We ran HSE on KAsTe$_{2}$ in #166 and found that its computed minimum direct band gap is 1.62 eV and its computed electronic band gap E$_{g}$ with SOC included is 1.15 eV.
We ran HSE on cesium tetrachloropalladate(II) (Cs$_{2}$PdCl$_{4}$) in #123 and found that its computed minimum direct band gap is 3.36 eV.
We ran r2SCAN+rVV10 on rock-salt CaSe in Fm-3m and found that its computed minimum direct band gap is 3.41 eV. In the lab, CaSe (Fm-3m) shows a smallest direct gap of 4.9 eV (NaCl structure, 2 K, at X).
When Ca3Br2F4 in I4/mmm is calculated with HSE, the computed minimum direct band gap is 6.35 eV, the ρ$_{calc}$ is 3.40 g/cc and the energy relative to competing phases is 1 meV atom⁻¹.
When Cs$_{2}$NbSBr$_{5}$ in #107 is calculated with HSE, the computed minimum direct band gap is 2.54 eV and the ρ$_{calc}$ is 3.97 g/cc.
We ran HSE on palladium trifluoride (PdF$_{3}$) in #148 and found that its computed minimum direct band gap is 2.54 eV.
We ran GGA-PBE on Be$_{2}$InF$_{7}$ in #5 and found that its computed minimum direct band gap is 5.58 eV.
We ran GGA-PBE on NaGd$_{2}$CuS$_{4}$ in #63 and found that its computed minimum direct band gap is 1.10 eV.
We ran HSE on SmHS in P63/mmc (remark: 4f levels left out) and found that its computed minimum direct band gap is 2.82 eV.
When beta-BaCu$_{4}$S$_{3}$ is calculated with HSE, the computed minimum direct band gap is 1.19 eV.
When CsAc2CuSe4 in I-42d is calculated with r2SCAN+rVV10, the computed minimum direct band gap is 2.31 eV.
When monoclinic strontium hexahydroxocuprate(II) in P2₁/c, #14 is calculated with HSE, the computed minimum direct band gap is 4.43 eV.
We ran HSE on lithium bismuthide (Li$_{3}$Bi) in #176 and found that its computed minimum direct band gap is 0.48 eV.
When LiBe$_{2}$CrO$_{4}$ in #160 is calculated with r2SCAN+U, the computed minimum direct band gap is 3.76 eV.
We ran HSE on BaAg$_{2}$S$_{2}$ in #139 and found that its computed minimum direct band gap is 1.93 eV and its ρ$_{calc}$ is 6.07 g/cc.
When Cs$_{2}$CrF$_{5}$ in #123 is calculated with r2SCAN+U, the computed minimum direct band gap is 3.25 eV.
We ran HSE on LiLuTe2 in P-421m and found that its computed minimum direct band gap is 1.61 eV.
We ran HSE on Tl$_{4}$TeO$_{5}$ in #2 and found that its computed minimum direct band gap is 2.49 eV.
We ran HSE on Rb$_{4}$(O$_{2}$)Br$_{2}$ in #139 and found that its computed minimum direct band gap is 3.07 eV.
When Rb$_{2}$TlLuF$_{6}$ in #7 is calculated with HSE, the computed minimum direct band gap is 6.63 eV, the ρ$_{calc}$ is 5.24 g/cc and the energy relative to competing phases is 2 meV atom⁻¹.
We ran r2SCAN+U on KNiCoF6 in Cccm and found that its computed minimum direct band gap is 1.72 eV.
We ran HSE on LiAgO in #139 and found that its computed minimum direct band gap is 3.03 eV.
We ran r2SCAN+U on LiCrO2 in Pmmn and found that its computed minimum direct band gap is 3.10 eV.
When Ca2SiS4 in Pnma is calculated with r2SCANh, the computed minimum direct band gap is 4.22 eV, the ρ$_{calc}$ is 2.27 g/cc and the energy relative to competing phases is -42 meV atom⁻¹.
When NaNO in #2 is calculated with r2SCANh, the computed minimum direct band gap is 3.62 eV, the ρ$_{calc}$ is 2.55 g/cc and the energy relative to competing phases is 105 meV atom⁻¹. In the lab, NaNO (phase not stated) shows a density of 2.47 g/cm³.
When KLuTa$_{2}$O$_{7}$ in #119 is calculated with HSE, the computed minimum direct band gap is 4.42 eV, the ρ$_{calc}$ is 7.68 g/cc and the energy relative to competing phases is 48 meV atom⁻¹.
We ran HSE on orthorhombic potassium thioantimonate and found that its computed minimum direct band gap is 3.40 eV.
When K$_{4}$BaAs$_{2}$ in #62 is calculated with r2SCAN+rVV10, the computed minimum direct band gap is 0.87 eV.
When EuBe$_{3}$Al$_{2}$O$_{7}$ in #1 is calculated with r²SCAN, the computed minimum direct band gap is 1.63 eV.
When NaPbBrF$_{2}$ in #107 is calculated with HSE, the computed minimum direct band gap is 4.59 eV.
We ran HSE on H$_{4}$POCl in #1 and found that its computed minimum direct band gap is 5.46 eV.
We ran HSE on Be$_{2}$PtS$_{3}$ in #115 and found that its computed minimum direct band gap is 1.81 eV.